Simulation summary

LAK on r2SCAN geometries run on amorphous InGaZnO4 of low density (5.24 g/cm³), O atom (bonded to 2 In and 1 Ga; 3.74 Å from the defect) at an O vacancy (charge +2; the missing O was bonded to 2 Ga and 1 Zn; nearest metals Zn at 1.7 Å, Ga at 2.6 Å, Ga at 2.8 Å, Ga at 3.6 Å and Ga at 3.7 Å) (remark: such values missed their lab check; a learned potential made the glass; includes a lasting rearrangement of the glass) finished: quadrupole coupling C_Q of ¹⁷O = 4.68 MHz